Calculated properties

| compound | symmetry | case | theory | remark | result |
|---|---|---|---|---|---|
| YSc3In2P5N | #12 | - | DFT-LDA | - | density of states N(E) averaged over approximately EF ± 0.4 eV 0.212 states/eV per atom |
| zirconium tantalum selenide ZrTaSe4 | - | 2D slab | GGA-PBE | - | density of states N(E) averaged over approximately EF ± 0.4 eV 0.416 states/eV per atom |
| elemental tin | #64 | Pb_Sn center (11-fold site), 12.5% Pb doping | GGA-PBEsol | - | density of states N(E) averaged over approximately EF ± 0.4 eV 0.572 states/eV per atom |
| ruthenium iridium oxide RuIrO4 | #113 | - | LAK | - | density of states N(E) averaged over approximately EF ± 0.4 eV 0.449 states/eV per atom |
| lanthanum hydride La2H5 | #141 | neutral V_H center (12-fold site), 28-atom supercell | DFT-LDA | doubtful: the average over energy may be far from the value at the Fermi level itself, and can even change the other way | density of states N(E) averaged over approximately EF ± 0.4 eV 0.191 states/eV per atom |
| tungsten niobium silicide WNbSi4 | #12 | neutral W_Nb center, 36-atom supercell | r2SCAN meta-GGA | - | density of states N(E) averaged over approximately EF ± 0.4 eV 0.245 states/eV per atom |
| zirconium tantalum carbide ZrTa3C4 | #221 | neutral V_Ta center, 32-atom supercell | GGA-PBE | - | density of states N(E) averaged over approximately EF ± 0.4 eV 0.256 states/eV per atom |
| NbV3S4Se4 | - | sheet | RPBE | - | density of states N(E) averaged over approximately EF ± 0.4 eV 0.568 states/eV per atom; spin polarization near the Fermi level 26.90 %; largest local magnetic moment (spin contribution) 0.975 μB |
| vanadium chromium telluride VCrTe3 | #148 | - | GGA-PBEsol | - | density of states N(E) averaged over approximately EF ± 0.4 eV 0.748 states/eV per atom; spin polarization near the Fermi level 75.79 %; largest local magnetic moment (spin contribution) 3.139 μB |
| NaZnH3 | Pm-3m | - | GGA-PBEsol | - | density of states N(E) averaged over approximately EF ± 0.4 eV 0.068 states/eV per atom |
| ordered Ge0.5SiSn0.5C | #8 | Sb_Si center, 1 in every 10 substituted | GGA-PBE | - | density of states N(E) averaged over approximately EF ± 0.4 eV 0.248 states/eV per atom |
| MgHf2N3I | #123 | neutral N_i center, 28-atom supercell | GGA-PBEsol | - | density of states N(E) averaged over approximately EF ± 0.4 eV 0.123 states/eV per atom |